Sc₃InO₆ (R3, #146) by MACE-MPA-0 (machine-learned potential) -> softest optical mode frequency at q = 0 (negative if unstable) 158.6 cm^-1
GaAlO₃ (R-3, #148), -1.6% biaxial strain in the (0001) plane by DFT-PBE -> softest optical mode frequency at q = 0 (negative if unstable) 171.8 cm^-1
GeSi₃ (R3m, #160), +2.4% biaxial strain in the (0001) plane by MACE-MPA-0 (machine-learned potential) -> softest optical mode frequency at q = 0 (negative if unstable) 107.8 cm^-1
Al₄PSb₂As (Pmm2, #25) by DFT-r2SCAN -> softest optical mode frequency at q = 0 (negative if unstable) 67.29 cm^-1
GeSSe (P3m1, #156) by PBE+D3(BJ) -> softest optical mode frequency at q = 0 (negative if unstable) 139.8 cm^-1
GaBAsSb (Pmm2, #25) by MACE-MPA-0 (machine-learned potential) (remark: doubtful: it relaxed to a cell whose proportions differ from the given one's by over 8%) -> softest optical mode frequency at q = 0 (negative if unstable) 78.47 cm^-1
HfAlC2 (R-3m) by SevenNet-0 (machine-learned potential) -> softest optical mode frequency at q = 0 (negative if unstable) 196.1 cm^-1
InSbSeTe2, sheet by PET-OMat-S (machine-learned potential) -> softest optical mode frequency at q = 0 (negative if unstable) 17.80 cm^-1
Ni2HgSn (P-3m1) by PET-OMat-S (machine-learned potential) -> softest optical mode frequency at q = 0 (negative if unstable) 37.14 cm^-1
MgZnO₂ (P-3m1, #164) by DFT-PBEsol -> softest optical mode frequency at q = 0 (negative if unstable) 80.52 cm^-1
CuS (P42/mmc), at 10 GPa by DFT-PBE -> softest optical mode frequency at q = 0 (negative if unstable) 124.0 cm^-1
TiSiC2 (P3m1), +3% biaxial strain in the (0001) plane, other dimensions held by DFT-PBEsol -> softest optical mode frequency at q = 0 (negative if unstable) 113.2 cm^-1, average ε∞ 12.79, direction-averaged n(0) 3.577